DFT results

crystal & system & method & remark & result \\
\hline
Y-doped wurtzite Al₀.₆₇Sc₀.₃₃N with Y on 4.17% of cation sites & stress-free, one quasi-random Al30Sc16Y2N48 cell, uniform polarization reversal through the layered hexagonal structure & r2SCAN+rVV10 & this method missed its lab check; real films switch at far lower fields & forward intrinsic coercive field (maximum-slope estimate from the switching path) 12.4 MV/cm; intrinsic coercive field from max. dE/dP along the path, backward switching 13.0 MV/cm \\
Si dangling bond (backed by three Si) with added SH near the interface of HfO2 on Si(001) & 0.6 Å into the Si from interface 1, the upper (001) face of Si against HfO2 & HSE06 & one site in one model; shallow levels aren't counted; a lower structure may be missing & most stable charge state over the full Si bandgap 0.00 e \\
Y-doped wurtzite AlN with Y on 8.33% of cation sites & (0001) film at +3% biaxial strain, one quasi-random Al44Y4N48 cell & r2SCAN+rVV10 & - & ECN of Al 4.0; mean interatomic distance from Al to its bonded neighbors 1.925 Å; ECN of Y 4.3; mean interatomic distance from Y to its bonded neighbors 2.234 Å; ECN of N 3.8; mean interatomic distance from N to its bonded neighbors 1.934 Å \\
Σ17 (223)[1-10] symmetric tilt grain boundary in CsCl-type RuAl & - & r2SCAN & not checked against measurements & GBE 1.55 J/m²; interfacial excess volume per unit area 0.33 Å \\
wurtzite CoO(0001) with 5.7 bridging OH per nm² (a model of cobalt's native oxide) & reaction O-H* + Hf(NMe2)4 → O-Hf(NMe2)3* + HNMe2 (Hf(NMe2)4 = tetrakis(dimethylamido)hafnium) at a full inhibitor layer of acetylacetone (enol) (bound by Hacac + OH* → C5H7O2* + H2O; 2.8 per nm²), 1.40 nm² cell, gas at 10 Pa & transition-state theory on HSE06-D3(BJ)//r2SCAN+rVV10 & not checked against measurements; from a constrained structure, not a true saddle; the true top may be higher; with estimated vibrations & Arrhenius parameter Ea for the rate constant from the adsorbed state at 250 °C 1.75 eV; log10 of the first-order rate constant for reaction of the adsorbed species, in s⁻¹, at 250 °C -6.9; log10(k_−1/s⁻¹) for the reverse step at 250 °C 7.8; log10 of the reaction probability at 250 °C -20.4 \\
gas-phase dissociation SiMe3(NCO)⁻ → SiMe2(NCO) + CH3⁻ & - & ωB97M-V//ωB97X-D3(BJ) & not checked against measurements; the ion is at best metastable; a dipole-bound anion wouldn't show in this basis & ΔE_diss(0 K) 3.36 eV \\
Mn substituting for Al at the Σ3 (111)[1-10] symmetric tilt grain boundary in CsCl-type NiAl & one solute atom per 0.57 nm² & PBEsol & not checked against measurements & energy change on moving the solute from a substitutional site in bulk NiAl to the most stable segregation site 0.00 eV \\
rutile TiO2 with 2 Sc for Ti and 2 interstitial H in 8 formula units & lowest arrangement found, stress-free, space group P1, the ideal rutile cell's axes a ≤ b & LDA & the same calculation in PBEsol on the r2SCAN+rVV10 structure missed its lab check & high-frequency dielectric constant along a 6.03; electronic dielectric constant ε∞ along b 6.05; high-frequency dielectric constant along c 6.75 \\
N-doped Σ3 (112)[1-10] symmetric tilt grain boundary of fcc Cu & interstitial, 6.39 solute atoms per nm² & r2SCAN & the solute changed the boundary's structure & minimum N-Cu distance 1.97 Å; N solute Bader net charge -1.10 e; increase in normal expansion over the pure, solute-free grain boundary 0.37 Å \\
MoO2Br2 adsorbed on Mo(110) precovered with 10.7 Si per nm² & 1.12 nm² cell & rev-vdW-DF2 & an adsorbed state may be short-lived & net Bader charge of the adsorbate -2.42 e; adsorption-induced work function change 0.23 eV; maximum harmonic vibrational wavenumber of the adsorbate 698 cm⁻¹ \\
amorphous In-Ga-Zn-O (In:Ga:Zn = 3:1:2) & In atom (with a share of the trapped electrons; neighbours O at 2.06, 2.07, 2.17, 2.26 and 2.27 Å; nearest metal In at 3.02 Å; 4.7 Å from the defect) at an O vacancy holding one H (charge -1; as H on metal; the missing O was bonded to 2 In, 1 Ga and 1 Zn; nearest metals Zn at 1.9 Å, Ga at 2.0 Å, In at 2.1 Å, In at 2.4 Å and Ga at 3.4 Å) & LAK on r2SCAN geometries & such values missed their lab check, which had only other elements; a learned potential made the glass; it may ionize in a larger cell; metals trap two of the electrons, and in HSE06 such forms are almost never as stable as charge +1 & ¹¹⁵In C_Q -185 MHz; quadrupole asymmetry parameter η 0.60 \\
gas-phase dissociative electron attachment e⁻ + PH2(SMe) → PH2 + SMe⁻ & - & B2GP-PLYP-D3(BJ)//ωB97X-D3(BJ) & not checked against measurements & thermochemical threshold at 0 K 0.92 eV \\